formula	symmetry	theory	modulus of rigidity [GPa]	modulus of elasticity in tension [GPa]	Poisson ratio	density [g/cm^3]	inverse volume compressibility [GPa]	universal elastic anisotropy (AU)
Ge1 Sc1 Zr1	P4/nmm, tetragonal	r2SCAN	49.8	127	0.28	5.54	94.2	0.61
NbW8	I4/mmm	r2SCAN	147	379	0.29	17.9	302	0.06
C₂₆H₂₀N₂O₈	P-1, triclinic	r²SCAN+rVV10	4.8	13.2	0.36	1.56	12.9	13
C₁₈H₄₈Si₄Sn	R3, rhombohedral	r²SCAN+rVV10	4.5	11.8	0.29	1.26	9.4	1.3